When a freestanding Hf0.5Zr0.5O2 membrane with (101) faces and 8 cation layers, derived from the polar oIII polymorph (Pca2_1) (clean slab, polar axis along c, alternating Hf/Zr layers, in-plane lattice constants optimized, areas and face polarity labels taken from the as-cut slab) is calculated with r2SCAN on r2SCAN+rVV10 geometries (remark: not checked against measurements), the energy of the crystal that it was cut from relative to the bulk monoclinic (P21/c) phase is 54.6 meV per cation. We ran vdW-DF2 on AlCl3 adsorbed on bare θ-TaN(0001), ending in Ta (intact molecule, surface coverage 1.12 nm^-2) (remark: the same calculation in r2SCAN+rVV10 missed its lab check; the surface is metastable, as it has a lower form; at best metastable, as a reacted form is lower in r2SCAN+rVV10) and found that its adsorption energy (against half a free Al2Cl6 molecule) is -1.35 eV.